Simulation summary

a cubic InSb(110)/cubic AlAs(110) stack was studied in r2SCAN+rVV10, where its W_sep equals 0.650 J/m², its smallest cross-interface atomic separation equals 2.67 Å and its interface dipole barrier equals -0.203 eV.